Formula & Symmetry & Functional & Result \\
\hline
Cu$_{2}$PtGa & P2$_{1}$/m & r2SCAN meta-GGA & main component V$_{zz}$ of the EFG tensor at Ga -5.52 ×10²¹ V/m²; asymmetry parameter of the electric field gradient at Ga 0.93; Ga quadrupolar coupling constant C$_{Q}$ (absolute value) 22.8 MHz; highest NQR transition frequency for Ga 13.0 MHz \\
Ba$_{2}$ScTiS$_{6}$ & R$\bar{3}$m & HSE06 hybrid DFT & calculated band-gap energy 0.00 eV \\
CuRuTeO$_{6}$ & C2/c & r2SCAN+U & n(Te 5p) per atom summed over filled states 1.2; occupied Te 5p band center relative to the valence band maximum -6.98 eV; n(O 2p) per atom summed over filled states 4.9; occupied O 2p band center relative to the valence band maximum -4.25 eV \\
Y3Mg3PdAg2 & P-62m & r2SCAN meta-GGA & main component V$_{zz}$ of the EFG tensor at Y -1.44 ×10²¹ V/m²; asymmetry parameter of the electric field gradient at Y 0.46; main component V$_{zz}$ of the EFG tensor at Mg 0.51 ×10²¹ V/m²; asymmetry parameter of the electric field gradient at Mg 0.37; Mg quadrupolar coupling constant C$_{Q}$ (absolute value) 2.47 MHz; highest NQR transition frequency for Mg 0.722 MHz \\
MnRh$_{14}$Ir & P4/mmm & r2SCAN meta-GGA & main component V$_{zz}$ of the EFG tensor at Mn 0.76 ×10²¹ V/m²; asymmetry parameter of the electric field gradient at Mn 0.00; Mn quadrupolar coupling constant C$_{Q}$ (absolute value) 6.06 MHz; highest NQR transition frequency for Mn 1.82 MHz \\
ScZrIrZn & F$\bar{4}$3m & r2SCAN meta-GGA & Sc–Ir nearest-neighbor distance 2.85 Å; Sc–Zn nearest-neighbor distance 2.85 Å; Zr–Ir nearest-neighbor distance 2.85 Å \\
Ca$_{2}$IrPt$_{3}$Al$_{4}$ & P$\bar{4}$m2 & r2SCAN meta-GGA & ⟨q$_{Bader}$⟩(Ca) 1.45 e; ⟨q$_{Bader}$⟩(Ir) -2.10 e; ⟨q$_{Bader}$⟩(Pt) -2.81 e; ⟨q$_{Bader}$⟩(Al) 1.91 e \\
ScNiIn & P$\bar{6}$2m & r2SCAN meta-GGA & unscreened free-carrier plasma energy ħω_p 3.76 eV; lowest principal unscreened plasma frequency 2.95 eV; first (lowest) plasmon energy 13.13 eV; solar-weighted absorptance of an optically thick sample 44 %; visible light transmission (VLT) through a 10 nm film 23 %; hyperbolic bandwidth 0.00 eV \\
Sr$_{2}$RhCu$_{2}$ & Immm & r2SCAN meta-GGA & calculated band-gap energy 0.00 eV \\
Eu2GeMoO8 & I-4 & r2SCAN meta-GGA & spontaneous magnetization 0.93 T \\
C$_{36}$H$_{30}$Cl$_{4}$O$_{2}$P$_{2}$Ti & P$\bar{1}$ & r2SCAN+rVV10 & n(Ti 3d) per atom summed over filled states 2.1; occupied Ti 3d band center relative to the valence band maximum -2.70 eV; n(H 1s) per atom summed over filled states 0.7; occupied H 1s band center relative to the valence band maximum -5.13 eV; n(C 2p) per atom summed over filled states 2.9; occupied C 2p band center relative to the valence band maximum -4.02 eV \\
K$_{4}$CdBr$_{6}$ & R$\bar{3}$c & r2SCAN+rVV10 & n(K 3p) per atom summed over filled states 6.0; occupied K 3p band center relative to the valence band maximum -11.88 eV; n(Cd 4d) per atom summed over filled states 10; occupied Cd 4d band center relative to the valence band maximum -6.88 eV; n(Br 4p) per atom summed over filled states 5.7; occupied Br 4p band center relative to the valence band maximum -0.99 eV \\
HfNb$_{4}$Ir$_{5}$ & P4/mmm & r2SCAN meta-GGA & electronic DOS at the Fermi energy 0.74 per eV per atom \\
RbZnScF$_{6}$ & Imma & r2SCAN shifted to the HSE06 gap & photon energy at which the direct absorption coefficient reaches 1 μm⁻¹ 7.49 eV; calculated blueshift of the absorption onset from the bandgap 0.52 eV; photon energy at which the direct absorption coefficient reaches 10 μm⁻¹ 8.46 eV; direct contribution to the absorption coefficient at 589 nm 0.00 per μm; maximum theoretical PV efficiency for a 0.5-micrometer-thick absorber (direct absorption only) 0.0 % \\
Ta$_{5}$VIr$_{2}$ & P$\bar{4}$m2 & r2SCAN meta-GGA & average volume per atom 16.4 Å3/atom \\
RbNH2SO3 & Pbca & r2SCAN shifted to the HSE06 gap & a-axis refractive index at 589 nm 1.58; refractive index n$_{b}$ at 589 nm 1.57; n$_{c}$(589 nm) 1.56 \\
CoNi2Ir & Pmm2 & r2SCAN meta-GGA & abs. cross section per particle volume (small sphere in water, 400–700 nm) 9.9 μm²/μm³; abs. cross section per particle volume (small sphere in water, 700–1350 nm) 3.0 μm²/μm³ \\
La$_{2}$Au$_{4}$ZnAl$_{3}$ & P$\bar{4}$m2 & r2SCAN meta-GGA & ⟨q$_{Bader}$⟩(La) 1.62 e; ⟨q$_{Bader}$⟩(Au) -2.04 e; ⟨q$_{Bader}$⟩(Zn) 0.22 e; ⟨q$_{Bader}$⟩(Al) 1.57 e \\
Ba2PdTaO6 & Fm-3m & r2SCAN meta-GGA & mean Ba Bader volume 21.4 Å³; mean Pd Bader volume 12.0 Å³; mean Ta Bader volume 8.9 Å³; mean O Bader volume 12.3 Å³ \\
Mn$_{2}$Ti$_{3}$V(PO$_{4}$)$_{6}$ & P1 & r2SCAN+U & stiffness matrix element C$_{24}$ -5.4 GPa; stiffness matrix element C$_{25}$ 0.0 GPa; stiffness matrix element C$_{26}$ -16.8 GPa; stiffness matrix element C$_{34}$ -7.0 GPa; stiffness matrix element C$_{35}$ -10.2 GPa; stiffness matrix element C$_{36}$ -6.7 GPa \\
TlZnPuTe$_{3}$ & Cmcm & r2SCAN+rVV10 & net magnetization 0.83 μB/atom \\
K2NiS2 & Immm & r2SCAN meta-GGA & m$_{e}$* 0.97 m0 \\
BaAu$_{4}$As$_{2}$ & C2/m & r2SCAN+rVV10 & unscreened free-carrier plasma energy ħω_p 2.61 eV; lowest principal unscreened plasma frequency 1.41 eV; first (lowest) plasmon energy 11.56 eV; solar-weighted absorptance of an optically thick sample 51 %; visible light transmission (VLT) through a 10 nm film 27 %; hyperbolic bandwidth 0.00 eV \\
BiCu3S3 & P212121 & r2SCAN meta-GGA & B/G 2.98; longitudinal sound velocity 3.17 km s⁻¹; transverse speed of sound 1.53 km s⁻¹; average acoustic velocity 1.72 km s⁻¹; Debye temperature 191 K; amorphous limit of the lattice thermal conductivity 0.48 W m⁻¹ K⁻¹ \\